Within r2SCAN + spin-orbit coupling, electrons in BaPd(IO3)4 in P1 is found to have a S at carrier concentration 1e+18 cm⁻³ and T = 300 K of -705 uV/K, a S at carrier concentration 1e+19 cm⁻³ and T = 300 K of -507 uV/K, a S at carrier concentration 1e+20 cm⁻³ and T = 300 K of -311 uV/K and a S at carrier concentration 1e+21 cm⁻³ and T = 300 K of -126 uV/K.
Electrons in BaSrCaMgSi2O8 in P3m1 was studied in r2SCAN + spin-orbit coupling, where its S at carrier concentration 1e+18 cm⁻³ and T = 300 K equals -389 uV/K, its S at carrier concentration 1e+19 cm⁻³ and T = 300 K equals -200 uV/K and its S at carrier concentration 1e+20 cm⁻³ and T = 300 K equals -63 uV/K.
Holes in LaSiP3 in P21/c was studied in r2SCAN + spin-orbit coupling (remark: The undoped crystal's own electrons and holes change the coefficient by 10 μV/K or more up to 10¹⁸ per cm³ at 900 K, and the second set's often at heavier doping and lower temperature too. Those values hang on the gap, and on giving electrons and holes the same relaxation time. r2SCAN usually makes a gap too narrow. HSE06 gives these bands a gap of 1.27 eV), where its S at carrier concentration 1e+18 cm⁻³ and T = 300 K equals 621 uV/K, its S at carrier concentration 1e+19 cm⁻³ and T = 300 K equals 424 uV/K, its S at carrier concentration 1e+20 cm⁻³ and T = 300 K equals 233 uV/K and its S at carrier concentration 1e+21 cm⁻³ and T = 300 K equals 61 uV/K.
Within r2SCAN + spin-orbit coupling, hole-type charge carriers in tetragonal Ba4CaF10 in #87 (remark: The holes are so heavy that they may hop rather than move in bands, which the calculation assumes) is found to have a S at carrier concentration 1e+18 cm⁻³ and T = 300 K of 817 uV/K, a S at carrier concentration 1e+19 cm⁻³ and T = 300 K of 618 uV/K, a S at carrier concentration 1e+20 cm⁻³ and T = 300 K of 420 uV/K and a S at carrier concentration 1e+21 cm⁻³ and T = 300 K of 221 uV/K.
Hole-type charge carriers in rhombohedral Ba3ZnO4 in #167 was studied in r2SCAN + spin-orbit coupling, where its S at carrier concentration 1e+18 cm⁻³ and T = 300 K equals 670 uV/K, its S at carrier concentration 1e+19 cm⁻³ and T = 300 K equals 472 uV/K, its S at carrier concentration 1e+20 cm⁻³ and T = 300 K equals 279 uV/K and its S at carrier concentration 1e+21 cm⁻³ and T = 300 K equals 111 uV/K.
Within HSE06 + spin-orbit coupling, n-type conduction in tetragonal Ba3Hf2O5S2 in #139 is found to have a S at carrier concentration 1e+18 cm⁻³ and T = 300 K of -542 uV/K, a S at carrier concentration 1e+19 cm⁻³ and T = 300 K of -344 uV/K, a S at carrier concentration 1e+20 cm⁻³ and T = 300 K of -157 uV/K and a S at carrier concentration 1e+21 cm⁻³ and T = 300 K of -42 uV/K.
Within r2SCAN + spin-orbit coupling, n-type conduction in hexagonal BaAgP in #194 (remark: The undoped crystal's own electrons and holes change the coefficient by 10 μV/K or more up to 10¹⁹ per cm³ at 600 K and up to 10²⁰ at 900 K, and the second set's often at heavier doping and lower temperature too. Those values, of which some even have their sign reversed, hang on the gap, and on giving electrons and holes the same relaxation time. r2SCAN usually makes a gap too narrow. HSE06 gives these bands a gap of 0.74 eV) is found to have a S at carrier concentration 1e+18 cm⁻³ and T = 300 K of -507 uV/K, a S at carrier concentration 1e+19 cm⁻³ and T = 300 K of -312 uV/K, a S at carrier concentration 1e+20 cm⁻³ and T = 300 K of -140 uV/K and a S at carrier concentration 1e+21 cm⁻³ and T = 300 K of -61 uV/K.
Hole-type charge carriers in monoclinic CuMo2SbO8 in #15 was studied in r2SCAN + spin-orbit coupling (remark: The undoped crystal's own electrons and holes change the coefficient by 10 μV/K or more up to 10¹⁹ per cm³ at 600 K and up to 10²⁰ at 900 K, and the second set's often at heavier doping and lower temperature too. Those values, of which some even have their sign reversed, hang on the gap, and on giving electrons and holes the same relaxation time. r2SCAN usually makes a gap too narrow. HSE06 gives these bands a gap of 1.51 eV; The holes are so heavy that they may hop rather than move in bands, which the calculation assumes), where its S at carrier concentration 1e+18 cm⁻³ and T = 300 K equals 755 uV/K, its S at carrier concentration 1e+19 cm⁻³ and T = 300 K equals 557 uV/K, its S at carrier concentration 1e+20 cm⁻³ and T = 300 K equals 359 uV/K and its S at carrier concentration 1e+21 cm⁻³ and T = 300 K equals 164 uV/K.
Hole-type charge carriers in hexagonal KCd(CO3)F in #188 was studied in HSE06 + spin-orbit coupling (remark: The holes are so heavy that they may hop rather than move in bands, which the calculation assumes), where its S at carrier concentration 1e+18 cm⁻³ and T = 300 K equals 830 uV/K, its S at carrier concentration 1e+19 cm⁻³ and T = 300 K equals 632 uV/K, its S at carrier concentration 1e+20 cm⁻³ and T = 300 K equals 433 uV/K and its S at carrier concentration 1e+21 cm⁻³ and T = 300 K equals 232 uV/K.
Within HSE06 + spin-orbit coupling, hole-type charge carriers in orthorhombic PtOF2 in #29 (remark: The holes are so heavy that they may hop rather than move in bands, which the calculation assumes) is found to have a S at carrier concentration 1e+18 cm⁻³ and T = 300 K of 715 uV/K, a S at carrier concentration 1e+19 cm⁻³ and T = 300 K of 517 uV/K, a S at carrier concentration 1e+20 cm⁻³ and T = 300 K of 320 uV/K and a S at carrier concentration 1e+21 cm⁻³ and T = 300 K of 133 uV/K.
Within HSE06 + spin-orbit coupling, hole-type charge carriers in orthorhombic IrS2 (iridium disulfide) in #62 is found to have a S at carrier concentration 1e+18 cm⁻³ and T = 300 K of 644 uV/K, a S at carrier concentration 1e+19 cm⁻³ and T = 300 K of 446 uV/K, a S at carrier concentration 1e+20 cm⁻³ and T = 300 K of 249 uV/K and a S at carrier concentration 1e+21 cm⁻³ and T = 300 K of 74 uV/K.
Within r2SCAN + spin-orbit coupling, n-type conduction in rhombohedral InTe (indium monotelluride) in #166 (remark: The undoped crystal's own electrons and holes change the coefficient by 10 μV/K or more up to 10¹⁸ per cm³ at 600 K and up to 10¹⁹ at 900 K, and the second set's often at heavier doping and lower temperature too. Those values hang on the gap, and on giving electrons and holes the same relaxation time. r2SCAN usually makes a gap too narrow. HSE06 gives these bands a gap of 0.84 eV) is found to have a S at carrier concentration 1e+18 cm⁻³ and T = 300 K of -429 uV/K, a S at carrier concentration 1e+19 cm⁻³ and T = 300 K of -237 uV/K, a S at carrier concentration 1e+20 cm⁻³ and T = 300 K of -85 uV/K and a S at carrier concentration 1e+21 cm⁻³ and T = 300 K of -20 uV/K.
Hole-type charge carriers in triclinic Bi3InTa4O16 in #1 was studied in r2SCAN + spin-orbit coupling, where its S at carrier concentration 1e+18 cm⁻³ and T = 300 K equals 659 uV/K, its S at carrier concentration 1e+19 cm⁻³ and T = 300 K equals 461 uV/K, its S at carrier concentration 1e+20 cm⁻³ and T = 300 K equals 265 uV/K and its S at carrier concentration 1e+21 cm⁻³ and T = 300 K equals 83 uV/K.
Within r2SCAN + spin-orbit coupling, holes in Sr7H12Cl2 in P-6 is found to have a S at carrier concentration 1e+18 cm⁻³ and T = 300 K of 726 uV/K, a S at carrier concentration 1e+19 cm⁻³ and T = 300 K of 527 uV/K, a S at carrier concentration 1e+20 cm⁻³ and T = 300 K of 331 uV/K and a S at carrier concentration 1e+21 cm⁻³ and T = 300 K of 141 uV/K.
Electrons in InSe in I4/mmm was studied in r2SCAN + spin-orbit coupling (remark: The undoped crystal's own electrons and holes change the coefficient by 10 μV/K or more up to 10²⁰ per cm³ at 300 K, up to 10²⁰ at 600 K and up to 10²⁰ at 900 K, and the second set's often at heavier doping and lower temperature too. Those values hang on the overlap, and on giving electrons and holes the same relaxation time. r2SCAN can close a real gap. HSE06 gives these bands a gap of 0.13 eV), where its S at carrier concentration 1e+18 cm⁻³ and T = 300 K equals -12 uV/K, its S at carrier concentration 1e+19 cm⁻³ and T = 300 K equals -21 uV/K, its S at carrier concentration 1e+20 cm⁻³ and T = 300 K equals -69 uV/K and its S at carrier concentration 1e+21 cm⁻³ and T = 300 K equals -21 uV/K.
Within HSE06 + spin-orbit coupling, electrons in La4N2Se3 in C2/c is found to have a S at carrier concentration 1e+18 cm⁻³ and T = 300 K of -561 uV/K, a S at carrier concentration 1e+19 cm⁻³ and T = 300 K of -363 uV/K, a S at carrier concentration 1e+20 cm⁻³ and T = 300 K of -169 uV/K and a S at carrier concentration 1e+21 cm⁻³ and T = 300 K of -28 uV/K.